Ni₅SbZn₂ (I4/mmm, No. 139) | DFT (r2SCAN) | ΔEf: -0.2 eV/atom
F₆NiPuTl (P-31c, No. 163) | r2SCAN+U | ΔEf: -2.9 eV/atom
La₂PdZn₅ (Cmcm, No. 63) | DFT (r2SCAN) | ΔEf: -0.5 eV/atom
YBiPuO2 (I4mm) | DFT (r2SCAN) | ΔEf: -2.8 eV/atom
AgCl₆Hg₂K (C2/c, No. 15) | r2SCAN+rVV10 | ΔEf: -1.1 eV/atom
graftonite iron(II) orthophosphate | r2SCAN+U | ΔEf: -2.1 eV/atom
AsBa₂KO (P4/mmm, No. 123) | r2SCAN+rVV10 | ΔEf: -1.7 eV/atom
CrMg₃N₈Ta₃ (R-3m, No. 166) | DFT (r2SCAN) | ΔEf: -1.2 eV/atom
NbCoRuAl (F-43m) | DFT (r2SCAN) | ΔEf: -0.5 eV/atom
CTe₅Zr₄ (C2/m, No. 12) | r2SCAN+rVV10 | ΔEf: -1.0 eV/atom
F₈HgRb₃Tl₃ (R-3m, No. 166) | DFT (r2SCAN) | ΔEf: -2.2 eV/atom
K₂Rb₃S₆U (C2/m, No. 12) | r2SCAN+rVV10 | ΔEf: -1.4 eV/atom
INaPbS (R3m, No. 160) | r2SCAN+rVV10 | ΔEf: -1.0 eV/atom
Ca₂Cl₂CuO₁₀Po₄ (P-1, No. 2) | r2SCAN+U | ΔEf: -1.6 eV/atom
GeSY₂ (R-3m, No. 166) | DFT (r2SCAN) | ΔEf: -1.7 eV/atom
Al₆Co₅Ni (Cmmm, No. 65) | DFT (r2SCAN) | ΔEf: -0.6 eV/atom